Formula & Symmetry & Method & Electron DOS effective mass [m_0] & 300 K effective density of conduction-band states NC [cm⁻³] & Energy separation to the next conduction band of the same spin [eV] & Density of states effective mass of holes [m_0] & 300 K effective density of valence-band states NV [cm⁻³] & Valence-band separation Ev1 − Ev2 within the VBM spin channel [eV] \\
\hline
YbHF₁₀B₂ & P2₁/m, no. 11 & r²SCAN & 17 & 1.7e+21 & 0.00 & 15 & 1.5e+21 & 0.00 \\